crystal; symmetry; case; functional; result
monoclinic Cs3(SH)S; P2_1/c; gap: G0W0; the Bethe-Salpeter equation (on r²SCAN's bands); "Bethe-Salpeter binding energy E_b of the first singlet exciton 0.554 eV; energy of the first bright exciton relative to the lowest singlet exciton 204 meV; E(first non-dark singlet) − E(S_1) 39 meV; total oscillator strength of the first bright excitonic transition 0.26 per nm³; oscillator strength f of the lowest-energy bright exciton, maximized over light polarization 0.8 per nm³; E(S_1) − E(T_1) 48.0 meV"
hexagonal YGaO3; P63cm; -; the Bethe-Salpeter equation (on r²SCAN's bands); "Bethe-Salpeter binding energy E_b of the first singlet exciton 0.342 eV; energy of the first bright exciton relative to the lowest singlet exciton 128 meV; E(first non-dark singlet) − E(S_1) 128 meV; total oscillator strength of the first bright excitonic transition 0.48 per nm³; oscillator strength f of the lowest-energy bright exciton, maximized over light polarization 1.4 per nm³; E(S_1) − E(T_1) 68.1 meV"
orthorhombic CaInBr3; Cmcm; gap: G0W0; the Bethe-Salpeter equation (on r²SCAN's bands); "Bethe-Salpeter binding energy E_b of the first singlet exciton 0.475 eV; E(first non-dark singlet) − E(S_1) 68 meV; E(S_1) − E(T_1) 802.5 meV"
NASICON-type KZr2(AsO4)3; -; -; the Bethe-Salpeter equation (on r²SCAN's bands); "Bethe-Salpeter binding energy E_b of the first singlet exciton 1.422 eV; energy of the first bright exciton relative to the lowest singlet exciton 260 meV; E(first non-dark singlet) − E(S_1) 260 meV"
n = 2 Ruddlesden–Popper Sr3Ti2O7; -; gap: HSE06; the Bethe-Salpeter equation (on r²SCAN's bands); "Bethe-Salpeter binding energy E_b of the first singlet exciton 0.330 eV; energy of the first bright exciton relative to the lowest singlet exciton 2 meV; E(first non-dark singlet) − E(S_1) 2 meV; total oscillator strength of the first bright excitonic transition 0.34 per nm³; oscillator strength f of the lowest-energy bright exciton, maximized over light polarization 0.5 per nm³; E(S_1) − E(T_1) 11.1 meV"
triclinic TiSn15H64; P1; gap: HSE06; the Bethe-Salpeter equation (on r²SCAN's bands); "Bethe-Salpeter binding energy E_b of the first singlet exciton 1.977 eV; E(first non-dark singlet) − E(S_1) 1977 meV; E(S_1) − E(T_1) 386.7 meV"
monoclinic Cs2SiB4O9; C2; gap: G0W0; the Bethe-Salpeter equation (on r²SCAN's bands); "Bethe-Salpeter binding energy E_b of the first singlet exciton 1.154 eV; energy of the first bright exciton relative to the lowest singlet exciton 846 meV; E(first non-dark singlet) − E(S_1) 0.000 meV; total oscillator strength of the first bright excitonic transition 0.14 per nm³; oscillator strength f of the lowest-energy bright exciton, maximized over light polarization 0.4 per nm³"
monoclinic Li60Ta11VO60; C2/m; gap: HSE06; the Bethe-Salpeter equation (on r²SCAN's bands); "Bethe-Salpeter binding energy E_b of the first singlet exciton 1.892 eV; E(S_1) − E(T_1) 132.7 meV"